* GeSe (germanium selenide), two-dimensional crystal, uniaxial ΔL/L0 = -1.6% along the in-plane direction orthogonal to a shortest lattice vector: GGA-PBE (remark: doubtful) conduction band minimum below the vacuum level 3.8 eV
* PbO (lead(II) oxide), two-dimensional crystal, uniaxial ΔL/L0 = -3% along the in-plane direction orthogonal to a shortest lattice vector: HSE06@PBE conduction band minimum below the vacuum level 1.8 eV
* PtSe2 (platinum diselenide), two-dimensional crystal: SCAN conduction band minimum below the vacuum level 4.2 eV
* ZrS2, sheet, +1.5% biaxial strain in its plane: HSE06@PBE conduction band minimum below the vacuum level 5.4 eV